Calculated properties

Q: What does DFT (r2SCAN) give for an O atom (bonded to 2 In, 1 Ga and 1 Zn; to 1 In, 1 Ga and 1 Zn without the defect; 3.10 Å from the defect) at an O vacancy (charge 0; the missing O was bonded to 2 In and 1 Ga; nearest metals In at 1.5 Å, In at 1.6 Å, Ga at 2.9 Å, Ga at 3.1 Å and In at 3.4 Å) in amorphous In-Ga-Zn-O (In:Ga:Zn = 3:1:2) (remark: such values missed their lab check; a learned potential made the glass; it may ionize in a larger cell; includes a lasting rearrangement of the glass)?
A: The ¹⁷O quadrupolar coupling constant C_Q is 2.18 MHz and the asymmetry parameter of the nuclear quadrupole interaction is 0.44.